1. Ba3GeSn2O9 (P-3m1): DFT-PBEsol mean atomic volume 13.2 A^3/atom
2. B2Ga2Al3As7 (R3m): PET-MAD-S 1.6 (machine-learned potential) C44 47.55 GPa, Poisson's ratio (Hill) 0.234, Vickers hardness HV from an empirical formula 7.685 GPa, aggregate compressional wave velocity VP 5.711 km/s, shear sound speed (polycrystalline) 3.365 km/s, elastic Debye temperature θD 407.4 K
3. BaAg2SiTe3Se (Cm): SevenNet-l3i5 (machine-learned potential) mean atomic volume 31.6 A^3/atom
4. CrLi8 (I4/mmm): MACE-MPA-0 (machine-learned potential) (remark: doubtful: it relaxed to a cell whose proportions differ from the given one's by over 8%) mean atomic volume 19.5 A^3/atom